We ran r2SCAN meta-GGA on the tungsten vacancy on Si-terminated C11b WSi2(101) (most stable termination, unreconstructed) (remark: not checked against measurements; its lowest form is Si vacancy plus Si on W's site; a lower path may exist; a lower form of the defect may exist; may depend on the cell's size; may not be converged with the cell's size; uses lower magnetic states in which it wasn't relaxed; this ideal face wouldn't be stable in equilibrium) and found that its hop-rate prefactor along [010] (Vineyard, harmonic approximation) is 480 THz and its magnitude of the imaginary phonon frequency at the diffusion saddle point, along [010] is 1.8 THz.